Calculated properties

r2SCAN meta-GGA gives AlGaSe4Zn (I-4) (remark: signs depend on the cell's orientation) a Pockels coefficient (r63) of -2.35 pm/V, a Pockels coefficient (r41) of -2.27 pm/V, a Pockels coefficient (r13) of -0.02 pm/V and a Pockels coefficient (r51) of 0.01 pm/V.

r2SCAN meta-GGA gives yttrium dioxymonocyanamide (Y2O2(CN2)) (P-3m1) a rms displacement at 298 K (N, c) of 0.075 Å and a rms displacement at 298 K (N, perpendicular to c) of 0.110 Å.

r2SCAN meta-GGA predicts that CaF6Sn (R-3) has a highest phonon frequency of 637 cm-1, a highest longitudinal phonon frequency at gamma of 637 cm-1, a mean phonon frequency of 270 cm-1, a Debye temperature of the mean phonon frequency of 518 K, a widest phonon gap of 140 cm-1 and a zero point energy of 50.2 meV/atom.

r2SCAN+rVV10 predicts that Cl6Cs2LiLu (Fm-3m) has a nearest neighbours (Lu–Cl) of 2.57 Å, a nearest neighbours (Li–Cl) of 2.58 Å and a nearest neighbours (Cs–Cl) of 3.64 Å.

r2SCAN+SOC gives electron transport in Ge2O5Sr (P-1) a Seebeck coefficient at 600 K (doping 1e+18 per cm³) of -449 μV/K, a Seebeck coefficient at 600 K (doping 1e+19 per cm³) of -255 μV/K and a Seebeck coefficient at 600 K (doping 1e+20 per cm³) of -95 μV/K.

r2SCAN meta-GGA gives open-framework silicon (Si24) (Cmcm) a strongest infrared line of 304 cm-1, a strongest infrared line's intensity of 12.1 km/mol, a total infrared intensity of 16.3 km/mol and a highest polar longitudinal frequency of 536 cm-1. Experiment gives Si (diamond, Fd-3m) a zone-centre LO phonon of 15.69 THz.

r2SCAN+SOC gives free holes in Au2CaO16S4 (C2/m) (remark: The holes are so heavy that they may hop rather than move in bands, which the calculation assumes) a Seebeck coefficient at 600 K (doping 1e+18 per cm³) of 796 μV/K, a Seebeck coefficient at 600 K (doping 1e+19 per cm³) of 598 μV/K, a Seebeck coefficient at 600 K (doping 1e+20 per cm³) of 399 μV/K and a Seebeck coefficient at 600 K (doping 1e+21 per cm³) of 197 μV/K.

r2SCAN+SOC predicts that free holes in BaOSb2Sr3 (I4mm) (remark: The undoped crystal's own electrons and holes change the coefficient by 10 μV/K or more up to 10¹⁸ per cm³ at 900 K, and the second set's often at heavier doping and lower temperature too. Those values hang on the gap, and on giving electrons and holes the same relaxation time. r2SCAN usually makes a gap too narrow. HSE06 gives these bands a gap of 1.13 eV) has a Seebeck coefficient at 300 K (doping 1e+18 per cm³) of 416 μV/K, a Seebeck coefficient at 300 K (doping 1e+19 per cm³) of 226 μV/K, a Seebeck coefficient at 300 K (doping 1e+20 per cm³) of 70 μV/K and a Seebeck coefficient at 300 K (doping 1e+21 per cm³) of 24 μV/K.

HSE06+SOC predicts that free holes in beta-lithium sulphate (remark: The holes are so heavy that they may hop rather than move in bands, which the calculation assumes) has a highest power factor over relaxation time (300 K) of 8.1 ×10¹⁰ W/(m K² s), a highest power factor over relaxation time (600 K) of 8.6 ×10¹⁰ W/(m K² s) and a highest power factor over relaxation time (900 K) of 8.0 ×10¹⁰ W/(m K² s).

HSE06+SOC gives electron transport in KPSe5Ti (C2/m) a highest power factor over relaxation time (300 K) of 9.9 ×10¹⁰ W/(m K² s), a highest power factor over relaxation time (600 K) of 13 ×10¹⁰ W/(m K² s) and a highest power factor over relaxation time (900 K) of 13 ×10¹⁰ W/(m K² s).

r2SCAN+SOC gives free holes in In6O9PtSi2 (Fm-3m) a Seebeck coefficient at 900 K (doping 1e+18 per cm³) of 812 μV/K, a Seebeck coefficient at 900 K (doping 1e+19 per cm³) of 614 μV/K, a Seebeck coefficient at 900 K (doping 1e+20 per cm³) of 415 μV/K and a Seebeck coefficient at 900 K (doping 1e+21 per cm³) of 215 μV/K.

r2SCAN+SOC gives electrons in LiAlMo2O8 (P-1) (remark: The electrons are so heavy that they may hop rather than move in bands, which the calculation assumes) a Seebeck coefficient at 300 K (doping 1e+18 per cm³) of -737 μV/K, a Seebeck coefficient at 300 K (doping 1e+19 per cm³) of -538 μV/K, a Seebeck coefficient at 300 K (doping 1e+20 per cm³) of -340 μV/K and a Seebeck coefficient at 300 K (doping 1e+21 per cm³) of -144 μV/K.